TiCuZn [P4/nmm] by r2SCAN meta-GGA => states at the Fermi level per eV per atom of its element (Ti 3d) 0.40, states at the Fermi level per eV per atom of its element (Cu 3d) 0.060, states at the Fermi level per eV per atom of its element (Zn 3d) 0.005
orthorhombic Cs2LiP [Cmcm, orthorhombic] by r2SCAN+rVV10 => electrons per atom (filled shells, Cs 5p) 5.9, band centre from the valence band top (filled shells, Cs 5p) -9.61 eV, electrons per atom (filled shells, P 3p) 4.8, band centre from the valence band top (filled shells, P 3p) -0.44 eV
hexagonal Al3NiPd2Sc3 [P-62m, hexagonal] by r2SCAN meta-GGA => shear modulus 31.4 GPa, Young's modulus 86.6 GPa, Poisson ratio 0.38, density 5.32 g/cm³, hydrostatic bulk modulus 117 GPa, universal anisotropy index 3.8
triclinic C21H16ClNO [P-1, triclinic] by r2SCAN+rVV10 shifted to the HSE06 gap => onset of direct absorption at 1 per μm 3.27 eV, calculated onset above band gap 0.05 eV, onset of direct absorption at 10 per μm 3.30 eV, direct absorption at 589 nm 0.00 per μm, efficiency of an ideal solar cell 0.5 μm thick by direct absorption 2.0 %
CuPdRh2O6 [Cmmm] by r2SCAN+U => net moment 0.27 μB/atom
cubic ordered Mg0.75Cd0.25Se [P-43m, cubic] by r2SCAN+rVV10 => bulk modulus 51 GPa
tetragonal RhSi2YZn [I-4m2, tetragonal] by r2SCAN meta-GGA => wavelength (dip in reflectance) 670 nm, reflectance (dip in reflectance) 45 %
tetragonal AlBr5Rb2 [I4mm, tetragonal] by r2SCAN+rVV10 => mean Bader basin volume (Rb) 29.3 Å³, mean Bader basin volume (Al) 5.4 Å³, mean Bader basin volume (Br) 39.7 Å³
orthorhombic CuMg3Zn2 [Cmmm, orthorhombic] by r2SCAN meta-GGA => resistivity times mean free path along worst axis 9.65 ×10⁻¹⁶ Ω m²
trigonal S8Ta5 [P312, trigonal] by r2SCAN+rVV10 => net moment 0.00 μB/atom
HfCoRhAl [F-43m] by r2SCAN meta-GGA => states at the Fermi level 0.28 per eV per atom
monoclinic CCrLi2O7P [P21, monoclinic] by r2SCAN+U => nearest neighbours (C–O) 1.25 Å, nearest neighbours (P–O) 1.52 Å, nearest neighbours (Li–O) 1.92 Å, nearest neighbours (Cr–O) 1.95 Å
α-potassium lutetium double tungstate by r2SCAN meta-GGA => elastic constant (C44) 63.3 GPa, elastic constant (C55) 64.8 GPa, elastic constant (C66) 16.2 GPa, elastic constant (C15) -7.5 GPa, elastic constant (C25) 11.0 GPa, elastic constant (C35) 18.3 GPa
monoclinic Bi4P6S18 [P21/c, monoclinic] by r2SCAN+rVV10 => mean Bader basin volume (Bi) 21.7 Å³, mean Bader basin volume (P) 10.9 Å³, mean Bader basin volume (S) 28.4 Å³
Sc2HfPd [P4/mmm] by r2SCAN meta-GGA => elastic constant (C11) 162 GPa, elastic constant (C12) 63.9 GPa, elastic constant (C13) 72.2 GPa, elastic constant (C33) 108 GPa, elastic constant (C44) 48.2 GPa, elastic constant (C66) 34.3 GPa
monoclinic CrCu2K2Te4 [C2/m, monoclinic] by r2SCAN+rVV10 => mean Bader basin volume (K) 21.4 Å³, mean Bader basin volume (Cu) 14.8 Å³, mean Bader basin volume (Cr) 12.5 Å³, mean Bader basin volume (Te) 38.7 Å³